Simulation summary

With HSE06 ΔSCF on r2SCAN+rVV10 geometries, we obtain for a Si atom (bonded to 3 H and Si) of intact adsorbed Si2H6 on bare monoclinic-phase HfO₂ (001) substrate (adsorbed at an areal density of 0.95/nm²) (remark: its lab check passed, but had no case like this; the surface is metastable, as it has a lower form; at best metastable, as a reacted form is lower; a bond of the surface opens) a Si 2p3/2 BE (vs. E_vac of the adsorbate-free surface, one-point calibration to experiment) of 106.21 eV.
Calculations on a Si atom (bonded to 4 F, and to N of the surface) of intact adsorbed SiF4 on bare β-Si3N4(0001) (coverage 0.67 per nm²) with r2SCAN ΔSCF on r2SCAN+rVV10 geometries (remark: its lab check passed, but had no case like this; the surface is metastable, as it has a lower form; partly dissociated, with a bond stretched by over 18%; at best metastable, as a reacted form is lower) yield a Si 2p3/2 BE (vs. E_vac of the adsorbate-free surface, one-point calibration to experiment) of 110.87 eV, a binding energy offset of the silicon 2p3/2 photoemission peak from the substrate's own peak of 4.06 eV, an initial-state contribution to the substrate-referenced silicon 2p3/2 binding-energy shift of 3.27 eV and a final-state contribution to the Si 2p3/2 core-level shift relative to the substrate peak of 0.79 eV.
With HSE06 ΔSCF on r2SCAN+rVV10 geometries, we obtain for a surface Si atom (bonded to F and 3 O, and to N of the adsorbate; 0.9 Å below the adsorbate-free surface's top heavy atom) beside intact adsorbed NMe3 on amorphous SiO2 with 4.1 F per nm² (coverage 0.69 per nm²) (remark: its lab check passed, but had no case like this; one small patch, and a learned potential made the glass; the surface is metastable, as it has a lower form) a Si 2p3/2 BE (vs. E_vac of the adsorbate-free surface, one-point calibration to experiment) of 109.71 eV and a binding energy offset of the silicon 2p3/2 photoemission peak from the substrate's own peak of 0.14 eV.
With r2SCAN ΔSCF on r2SCAN+rVV10 geometries, we obtain for a surface Si atom (bonded to Si and 2 Ge, and to C of the adsorbate; 2.0 Å below the adsorbate-free surface's top heavy atom) beside reacted MgCp2 (turned into C10H10ClMg (with Cl from the slab, on Cl and Si)) on Cl:Si₀.₅Ge₀.₅(100)-(2×1) with both atoms of every dimer singly Cl-terminated (adsorbed at an areal density of 0.82/nm²) (remark: its lab check passed, but had no case like this; one random arrangement of the alloy; other products may be lower) a Si 2p3/2 BE (vs. E_vac of the adsorbate-free surface, one-point calibration to experiment) of 105.48 eV, a binding energy offset of the silicon 2p3/2 photoemission peak from the substrate's own peak of 0.17 eV, an initial-state contribution to the substrate-referenced silicon 2p3/2 binding-energy shift of -0.03 eV and a final-state contribution to the Si 2p3/2 core-level shift relative to the substrate peak of 0.20 eV.
With HSE06 ΔSCF on r2SCAN+rVV10 geometries, we obtain for a surface Si atom (bonded to F and 3 Si, and to N of the adsorbate; 1.3 Å below the adsorbate-free surface's top heavy atom) beside intact adsorbed pyridine on F/Si(111) (1 ML, one F on each top Si) (adsorbed at an areal density of 0.87/nm²) (remark: an idealized termination) a Si 2p3/2 BE (vs. E_vac of the adsorbate-free surface, one-point calibration to experiment) of 107.53 eV and a binding energy offset of the silicon 2p3/2 photoemission peak from the substrate's own peak of 1.35 eV.
With r2SCAN ΔSCF on r2SCAN+rVV10 geometries, we obtain for a surface Si atom (bonded to 4 Ni and Si, and to O of the adsorbate; level with the adsorbate-free surface's top heavy atom) beside intact adsorbed dicobalt hexacarbonyl tert-butylacetylene on bare NiSi(010), in the setting Pnma, whose b is the shortest axis (coverage 0.44 per nm²) (remark: its lab check passed, but had no case like this; the thin slab distorts; the surface is metastable, as it has a lower form; partly dissociated, with a bond stretched by over 18%; a bond of the surface opens) a BE(Si 2p3/2) relative to the Fermi edge with single-line experimental calibration of 99.92 eV, a binding energy offset of the silicon 2p3/2 photoemission peak from the substrate's own peak of 0.36 eV, an initial-state contribution to the substrate-referenced silicon 2p3/2 binding-energy shift of 0.26 eV and a final-state contribution to the Si 2p3/2 core-level shift relative to the substrate peak of 0.10 eV.